First-principles data

## rhombohedral La₆IrO₁₂ [R3̄], +2.4% [0001] uniaxial strain
DFT-PBEsol results
minimum optical phonon frequency ω_min at the Γ point (imaginary modes negative): 83.91 cm-1